Simulation summary

## isolated Fe adatom on Cu(111)
r2SCAN+rVV10 results
shortest distance to an Cu atom at the transition state of the lowest-barrier hop: 2.33 angstrom
Δz from the clean surface's topmost atom, at the saddle point of the hop with the lowest activation energy: 1.83 angstrom
Bader partial charge at the lowest-barrier hop's transition state: 0.36 e
size of the adatom's Hirshfeld spin moment at the activated state of the easiest hop: 3.38 Bohr magnetons

## Ge(110)-H surface, reaction Si2H6(g) + H* → SiH3* + SiH4(g) (exchange with a surface group; the molecule's Si atom gives one of its own H atoms to the leaving group, and takes the surface's) at a surface Ge atom, 1.36 nm² surface cell
RPBE//r2SCAN+rVV10 results
remark: not checked against measurements
adsorption energy before reaction (negative if bound): 0.15 eV
energy of reaction between isolated reactants and isolated products: -0.06 eV
reaction energy excluding product desorption (separated reactants to adsorbed products): 0.04 eV
desorption energy of the gas-phase product: -0.10 eV

## amorphous phase of In-Ga-Zn-O with 3:1:2 cation stoichiometry, In atom (with a share of the trapped electrons; neighbours O at 2.15, 2.27, 2.29 and 2.35 Å; nearest metal Zn at 2.70 Å; 1.93 Å from the defect) at an O vacancy (charge 0; the missing O was bonded to 3 In and 1 Zn; nearest metals Zn at 1.6 Å, In at 1.9 Å, In at 2.5 Å, In at 2.9 Å and In at 3.1 Å)
DFT (r2SCAN) results
remark: not checked against measurements; a learned potential made the glass; it may ionize in a larger cell; with the core hole its sign may differ
initial-state In 1s core-level shift (CLS) from the mean In binding energy in the defect-free film: 0.33 eV
defect-induced initial-state shift in the In 1s binding energy of the same atom: -0.21 eV

## ZnGaInO<sub>4</sub> in P2/m, N<sub>O</sub>–Si<sub>Ga</sub>, Ga and Zn ordered in rows, charge +2, C1 symmetry, local vibrational mode: the highest of 3, shared by the defect's N and Si
HSE06 at r2SCAN's lattice results
remark: its lab check passed, but had no case like this
ν<sub>harm</sub>: 928 cm^-1